Simulation summary

DFT (r2SCAN) gives InPd4Ba2Sb3 [P-4m2, #115] a nearest neighbours (Pd–Sb) of 2.72 Å, a nearest neighbours (Pd–In) of 2.74 Å and a nearest neighbours (Ba–Pd) of 3.55 Å. DFT (r2SCAN) gives TaHfB4 [P6/mmm, #191] a nearest neighbours (B–B) of 1.80 Å, a nearest neighbours (Ta–B) of 2.44 Å and a nearest neighbours (Hf–B) of 2.50 Å. r²SCAN+rVV10 gives Tl6AtBr5 [C2/m, #12] a nearest neighbours (Tl–Br) of 3.22 Å and a nearest neighbours (Tl–At) of 3.46 Å. DFT (r2SCAN) predicts that Al2CuRh4Fe [P4/mmm, #123] has a nearest neighbours (Fe–Rh) of 2.57 Å, a nearest neighbours (Rh–Al) of 2.57 Å and a nearest neighbours (Rh–Cu) of 2.58 Å. DFT (r2SCAN) gives Co3MoHf2 [P63/mmc, #194] a nearest neighbours (Co–Co) of 2.42 Å, a nearest neighbours (Mo–Co) of 2.52 Å and a nearest neighbours (Hf–Co) of 2.87 Å. r²SCAN+rVV10 gives K4Y3ScTe8 [R-3m] a nearest neighbours (Sc–Te) of 2.99 Å, a nearest neighbours (Y–Te) of 3.08 Å and a nearest neighbours (K–Te) of 3.45 Å. DFT (r2SCAN) gives ScAu2Zn4 [P42/mnm] a nearest neighbours (Au–Zn) of 2.57 Å and a nearest neighbours (Sc–Au) of 2.95 Å. r²SCAN+rVV10 predicts that Rb8IBr4Cl3 [R-3m, #166] has a nearest neighbours (Rb–Br) of 3.32 Å, a nearest neighbours (Rb–Cl) of 3.35 Å and a nearest neighbours (Rb–I) of 3.48 Å. DFT (r2SCAN) gives Sn2Ir2La [I4/mmm, #139] a nearest neighbours (Ir–Ir) of 2.50 Å, a nearest neighbours (Ir–Sn) of 2.70 Å and a nearest neighbours (La–Ir) of 3.41 Å. DFT (r2SCAN) gives La2RhCu3Sn4 [P-4m2] a nearest neighbours (Cu–Sn) of 2.56 Å, a nearest neighbours (Rh–Sn) of 2.62 Å and a nearest neighbours (La–Rh) of 3.40 Å. r²SCAN+rVV10 predicts that PuKRb2Cl6 [P21/c, #14] has a nearest neighbours (Pu–Cl) of 2.71 Å, a nearest neighbours (K–Cl) of 3.01 Å and a nearest neighbours (Rb–Cl) of 3.24 Å. r²SCAN+rVV10 gives Na(BF4)2 [C2/m] a nearest neighbours (B–F) of 1.37 Å and a nearest neighbours (Na–F) of 2.29 Å. r²SCAN+U gives Mn4K3F12 [Im-3m, #229] a nearest neighbours (Mn–F) of 2.06 Å and a nearest neighbours (K–F) of 2.82 Å. DFT (r2SCAN) gives Y2Ba9Si6O24 [R-3, #148] a nearest neighbours (Si–O) of 1.60 Å, a nearest neighbours (Y–O) of 2.21 Å and a nearest neighbours (Ba–O) of 2.52 Å. DFT (r2SCAN) predicts that Nb2Ti [C2/m, #12] has a nearest neighbours (Nb–Nb) of 2.77 Å and a nearest neighbours (Ti–Nb) of 2.78 Å. r²SCAN+rVV10 predicts that CuRhSrBa [R3m, #160] has a nearest neighbours (Rh–Cu) of 2.48 Å, a nearest neighbours (Sr–Cu) of 3.13 Å and a nearest neighbours (Ba–Rh) of 3.22 Å. DFT (r2SCAN) predicts that Co6MgGe6 [P6/mmm, #191] has a nearest neighbours (Co–Ge) of 2.39 Å, a nearest neighbours (Ge–Ge) of 2.48 Å and a nearest neighbours (Mg–Ge) of 2.57 Å. DFT (r2SCAN) predicts that AlCuV2 [P21/m, #11] has a nearest neighbours (Cu–Al) of 2.53 Å and a nearest neighbours (V–V) of 2.53 Å. DFT (r2SCAN) gives MgZn2-type Re2Sc a nearest neighbours (Re–Re) of 2.55 Å and a nearest neighbours (Sc–Re) of 3.05 Å. DFT (r2SCAN) predicts that CuNiSc2 [P4/mmm, #123] has a nearest neighbours (Sc–Ni) of 2.73 Å and a nearest neighbours (Sc–Cu) of 2.80 Å. DFT (r2SCAN) predicts that Sc6C2Sb3 [I4/mmm, #139] has a nearest neighbours (Sc–C) of 2.10 Å and a nearest neighbours (Sc–Sb) of 2.99 Å. r²SCAN+U predicts that AlFeCuO4 [P4122, #91] has a nearest neighbours (Al–O) of 1.90 Å, a nearest neighbours (Cu–O) of 1.94 Å and a nearest neighbours (Fe–O) of 2.01 Å. DFT (r2SCAN) gives Pd4Ti3P4 [Pm, #6] a nearest neighbours (Pd–P) of 2.34 Å and a nearest neighbours (Ti–P) of 2.46 Å. DFT (r2SCAN) gives ZnNi2Zr [P63/mmc, #194] a nearest neighbours (Ni–Zn) of 2.44 Å and a nearest neighbours (Zr–Ni) of 2.68 Å. r²SCAN+rVV10 gives PdCo2Cs2Se4 [Fmmm, #69] a nearest neighbours (Co–Se) of 2.36 Å, a nearest neighbours (Pd–Se) of 2.47 Å and a nearest neighbours (Cs–Se) of 3.58 Å. DFT (r2SCAN) predicts that AgPd2Fe [R3m, #160] has a nearest neighbours (Fe–Pd) of 2.61 Å and a nearest neighbours (Ag–Ag) of 2.79 Å. DFT (r2SCAN) predicts that BiInGa2S6 [C2/c] has a nearest neighbours (Ga–S) of 2.27 Å, a nearest neighbours (In–S) of 2.56 Å and a nearest neighbours (Bi–S) of 2.71 Å. DFT (r2SCAN) gives GaAg6Mg [P-1, #2] a nearest neighbours (Ag–Ga) of 2.73 Å and a nearest neighbours (Mg–Ag) of 2.80 Å. r²SCAN+rVV10 gives BiCa4Te2I [I4/mmm, #139] a nearest neighbours (Ca–Bi) of 3.06 Å, a nearest neighbours (Ca–I) of 3.19 Å and a nearest neighbours (Ca–Te) of 3.20 Å. DFT (r2SCAN) predicts that CaMg2Au8 [C2/m] has a nearest neighbours (Mg–Au) of 2.79 Å and a nearest neighbours (Ca–Au) of 2.97 Å. DFT (r2SCAN) predicts that Rh5Hf4Sc [P4/mmm, #123] has a nearest neighbours (Hf–Rh) of 2.78 Å and a nearest neighbours (Sc–Rh) of 2.84 Å. r²SCAN+rVV10 predicts that Na2AgSrBr5 [Cmc21] has a nearest neighbours (Ag–Br) of 2.66 Å, a nearest neighbours (Na–Br) of 2.90 Å and a nearest neighbours (Sr–Br) of 3.00 Å.